DFT results

compound & symmetry & case & theory & remark & result \\
\hline
dimerized Si(100) (2×1) carrying 5.1 Br atoms/nm² on former H sites of an adlayer of one H per dimer atom & - & recoil ejection of Br from the surface, outermost Br atom with 1 Br-Si bond to the surface, recoil along the outward surface normal, 1.18 nm² cell, 0 K & r²SCAN & - & interatomic distance in the Br–Si bond to the surface before momentum transfer 2.23 Å; initial Bader charge of the Br recoil atom -0.66 e \\
Ge(001)-(2×1):H surface, apart from the reacting sites & - & reaction Si3H8(g) → Si2H5* + SiH3* (dissociative adsorption) at the two atoms of one dimer (bare Ge and bare Ge), surface cell area 2.56 nm² & HSE06-D3(BJ)//r2SCAN+rVV10 with a ωB97M-V cluster correction & not checked against measurements & E$_{ads}$ before reaction (negative = bound) -0.66 eV \\
clean (100)-oriented TiN surface & - & reaction [C4H3S]* + Ru(tmm)(CO)3 → [C4H3S]Ru(tmm)(CO)2* + CO (Ru(tmm)(CO)3 = tricarbonyl(trimethylenemethane)ruthenium) at a full inhibitor layer of thiophene (bound by thiophene → C4H3S* + ½ H2; 3.9 per nm²), less one molecule per cell,, 1.78 nm² surface unit cell & rev-vdW-DF2//r2SCAN+rVV10 & not checked against measurements; other bonds change too & energy change of reaction from isolated reactants to adsorbed products 0.31 eV; reaction energy to the fully separated products, referenced to the separated reactants 0.65 eV \\
cubic CoSi$_2$ & Fm-3m & Na in solid solution, rich conditions defined by equilibrium with the elemental solids or by vacancy formation energies falling to zero, other intermetallic or compound phases disregarded & PBEsol on r2SCAN geometries & not checked against measurements & activation energy for interstitial diffusion at equilibrium under Co-rich conditions, referenced to the most stable site 2.58 eV; activation energy for interstitial diffusion at equilibrium under Si-rich conditions, referenced to the most stable site 2.40 eV \\